formula & space group & case & functional & remark & work function [eV] \\
\hline
Cu8Se & No. 139 & (1 0 0) surface plane, film thickness 3.9 Å & r²SCAN & doubtful: the cells may differ in a second way, such as a distortion that only some of them made, so their differences needn't come from the stated change & 4.09 \\